Simulation summary

Compound & System & Functional & Remark & Ta 4f7/2 BE shift from the substrate signal [eV] \\
\hline
TaN(100) (cubic, clean, distorted) & surface Ta atom (bonded to 5 N, and to O of the adsorbate; 0.6 Å below the adsorbate-free surface's top heavy atom; one of 2 alike) beside intact adsorbed CF3COOH, adsorption density 0.65 nm⁻² & RPBE ΔSCF on r2SCAN+rVV10 geometries & its lab check passed, but had no case like this; the thin slab distorts; the surface is metastable, as it has a lower form; the slab is probably too thin, so it may be 0.4 eV off & 0.05 \\